Calculated properties

beta-strontium cyanamide, P(N), at the defect's most favorable μ limit by r²SCAN with HSE06 band edges → formation energy with Fermi level in mid gap 1.82 eV
MgGe₀.₈₇₅Si₀.₁₂₅As₂ (I4̄2d, no. 122), random mixed crystal by DFT (r2SCAN) → formation energy -0.37 eV per atom
La₃Ga₅TaO₁₄ (P321, no. 150), (101̄0)-oriented surface, top layer Ga, then O and, on the other side, top layer O, then GaO by DFT (r2SCAN) → mean surface energy 0.96 J/m², mean tensile surface stress averaged over directions 1.7 N/m
Ba2Sr2Bi2O (I4/mmm), Ba migration by the vacancy mechanism, charge: 2, path: the easiest by HSE06 on a learned potential's paths → migration barrier 1.01 eV